Calculated properties

[derived from G0W0 with the Bethe-Salpeter equation (from r²SCAN)] KAlSCl2 (#46): calculated absolute deviation of the optical gap from 5.2 eV = 0.22 eV